compound	symmetry	system	functional	remark	result
tetragonal ordered Mg0.5Zn0.5Se	No. 115	Ge_{Mg} center, chemically ordered alloy, growth conditions giving the lowest formation energy, Δμ(Ge) = 0 eV, Δμ(Mg) = -2.42 eV with respect to elemental Ge and Mg	r²SCAN+rVV10 with HSE06 band edges	not checked against measurements	formation energy at the VBM for charge state +2 -1.72 eV; formation energy at the VBM for charge state +1 -0.47 eV; formation energy at the VBM for charge state 0 1.11 eV; defect formation energy at mid-gap 1.01 eV
HF/H3O⁺-mediated cleavage of the Nb–N bond in aqueous solution (oxidised niobium nitride surface modelled as a NbO(OH)2-NHNbO(OH)2 cluster)	-	route starting with metal binding of the new group, in 1 M pre-associated etchant with 3 extra explicit solvent waters	B3LYP-D4/C-PCM	this method missed its lab check; the metal has fewer neighbors than in many solids, so may react far more easily than its film; the metal may hold too few waters; ωB97M-V's barriers on metals are below measured ones; forms with a further bridge, which can be much lower, were left out	Gibbs energy change at 25 °C on going from the structure at the foot of the ωB97M-V barrier to the one at its top 22.2 kJ mol⁻¹
diamond cubic Si	Fd-3m	Au on Si's site next to S on Si's site, in its lowest form at each charge	HSE06 hybrid DFT	-	ΔEf (q = 0) at a hydrostatic volume change ΔV/V0 = -1.5% 22 meV; ΔEf (q = 0) at a hydrostatic volume change ΔV/V0 = +1.5% -28 meV; formation energy shift for q = 0 under -2% in-plane biaxial strain on (001), energetically preferred orientation -81 meV; formation energy shift for q = 0 under +2% in-plane biaxial strain on (001), energetically preferred orientation -160 meV; formation energy at -1% strain under [110] uniaxial stress relative to the unstrained crystal, charge state 0, energetically most favourable orientation -55 meV; formation energy at +1% strain under [110] uniaxial stress relative to the unstrained crystal, charge state 0, energetically most favourable orientation -52 meV
oxygen vacancy in amorphous In–Ga–Zn–O (In:Ga:Zn = 3:1:2)	-	structure 3, 168 atoms per cell	HISS + transition-state theory with r²SCAN prefactors	a learned potential made the glass; not checked against measurements; corrected for the glass's own relaxation	lg(D0 / cm² s⁻¹), charge state +2, Arrhenius fit over 100–400 °C -1.2
tetragonal TiAlN2 (titanium aluminum nitride)	No. 141	Ir_{Ti} center, alloy with ordered site occupancies	optB86b-vdW on r²SCAN geometries	not checked against measurements	solution energy of Ir relative to bulk Ir and bulk Ti 5.64 eV
reaction Al(CH3CH(CH2)CH3)3F* + ZrF3* → Al(CH3CH(CH2)CH3)2F* + Zr(CH3CH(CH2)CH3)F3* on Al-terminated D023-ZrAl3(110)	-	-	r²SCAN+rVV10//rev-vdW-DF2	the same calculation in rev-vdW-DF2 missed its lab check; the barrier may be too low, as DFT didn't follow the whole path	barrier height from the separately adsorbed reactants 0.16 eV
a shorted capacitor of wurtzite Al0.75Sc0.25N (0001) between V(110) electrodes	-	8 cation planes thick, ordered alloy with zigzag chains of the rarer cation, bcc V strained to fit the film, single domain	PBEsol on r²SCAN+rVV10 geometries	the same calculation in HSE06 missed its lab check; the electrode is strained by up to 5.3%; an interface reacted	electron barrier height for polarization directed away from the interface 0.93 eV; conduction-band offset from the electrode Fermi level (P toward the interface) 1.44 eV; hole injection barrier at the electrode from which the polarization points away 2.70 eV; p-type SBH (polarization into the interface) 2.19 eV
β-Si3N4	-	P_{Si}-Ti_{Si}, charge -2, spin 1/2, about C1 symmetry, nucleus: Ti with 4 N at 1.93 to 1.99 Å, part of the defect and with the most spin	DD-PBE0 on HSE06 geometries	transition-metal guests' couplings missed their lab check; the orbital term is left out, and may be large	⁴⁷Ti anisotropic hyperfine coupling b (A∥ = a + 2b) -15.2 MHz
orthorhombic HfO2 (hafnium oxide)	No. 29	C_{O}-Mg_{Hf}, charge -1, at a 3-fold site of O, C1 symmetry, atom: the defect's C, with 1 O, 3 Hf and 1 Mg as neighbours	r2SCAN meta-GGA	-	ωE (stiffest axis, all other atoms clamped) 800 cm^-1; single-atom vibrational frequency along the axis of intermediate stiffness with all other atoms frozen 553 cm^-1; lowest principal Einstein frequency of the atom with the rest of the lattice held fixed 451 cm^-1
antipolar Pbca phase of HfO2 with Ba substituted on 6.25% of the cation sites and 3.12% of the O sites vacant for charge compensation	-	in-plane lattice fixed to the polar phase's (111) plane at 0% biaxial strain, most stable orientation of this phase, one Hf30Ba2O62 special quasirandom structure	r²SCAN+rVV10	-	average Bader charge of Ba 1.53 e; average Bader charge of Hf 2.72 e; average Bader charge of O -1.36 e
two-HF pathway for Si–N cleavage of the silicon nitride model cluster Si(NH2)(OH)2-NH2 in water	-	1 M pre-complexed etchant, +3 explicit H2O, associative route	ωB97M-V/C-PCM//B3LYP-D4	this method missed its lab check; the change with temperature is unreliable; ωB97M-V's Si-N barriers are far below those from measured etch rates	log10 of the per-bond transition state theory rate in s⁻¹ at 80 °C with 1 M preformed etchant complex 7.0
amorphous In-Ga-Zn oxide (In:Ga:Zn = 2:1:3)	-	O atom (bonded to 1 In and 3 Zn; 2.62 Å from the defect) at an O vacancy holding two H (charge +2; as one H on metal and a hydroxyl; the missing O was bonded to 3 In and 1 Zn; nearest metals In at 2.1 Å, In at 2.1 Å, Zn at 2.5 Å, In at 2.6 Å and Zn at 3.2 Å)	LAK on r²SCAN geometries	such values missed their lab check; a learned potential made the glass	C_Q(¹⁷O) 2.51 MHz
4H-SiC	-	Al_{Si}-Cl_{C}, 4H polytype, charge +1, spin 1/2, on the hexagonal site of C and the hexagonal site of Si, about Cs symmetry, nucleus: C with 4 Si at 1.83 to 1.91 Å, 1.83 Å from the atom with the most spin	DD-PBE0 on HSE06 geometries	-	isotropic ¹³C hyperfine coupling constant 27.2 MHz; ¹³C anisotropic hyperfine parameter b (A∥ = a + 2b) 1.41 MHz; spin density integrated over the atom's Voronoi cell 0.027 electrons
Si3N4 on the polar faces of Al0.25Ga0.75N	-	N atom (bonded to 2 Al at 1.80 to 1.81 Å and 1 Ga at 1.84 Å; 0.0 Å from the defect's centre; 0.9 Å into the Al0.25Ga0.75N from the interface at the N face (000-1) of Al0.25Ga0.75N) at an N dangling bond (backed by two Al and one Ga) (charge -1; 0.9 Å into the Al0.25Ga0.75N from the interface at the N face (000-1) of Al0.25Ga0.75N) in a stack	r²SCAN ΔSCF on HSE06 geometries	atoms' shifts narrowly missed their lab check; one small model of the interface	N 1s core-level shift (CLS) referenced to the same atom in the defect-free cell -2.93 eV
amorphous SiO2 with 4.1 OH per nm²	-	band of the bend of CH bonded to two C and Hf (the 2nd highest in wavenumber of 6 such; one mode per cell) at the reacting site before the step O-H* + (O)2Hf(C5H5)(NMe2)* → (O)3Hf(C5H5)* + HNMe2 (earlier: HfCp(NMe2)3 binds at O-H and loses NMe2 as HNMe2, then the grafted group loses NMe2 as HNMe2 to another O-H), 1.5 nm² cell	r²SCAN+rVV10	not checked against measurements; one small patch, and a learned potential made the glass	per-cell infrared absorption intensity for light polarized normal to the surface 0.0 km/mol
reaction SiH3N(CH3)2* → N(CH3)2* + SiH3* on the Ni/Si termination of NiSi(111) precovered by Cp at 1.9 per nm²	-	surface cell area 1.54 nm²	harmonic transition-state theory on optB88-vdW//rev-vdW-DF2	the same calculation in rev-vdW-DF2 missed its lab check on clean surfaces' barriers; an adsorbed state may be short-lived; a lower path, on which other bonds change too, may exist; may be too fast, as any rise to the separated fragments isn't counted	log₁₀ of the forward rate constant kf (s⁻¹) at 200 °C 7.3; log₁₀ of the forward rate constant kf (s⁻¹) at 300 °C 8.1; log₁₀ of the forward rate constant kf (s⁻¹) at 400 °C 8.7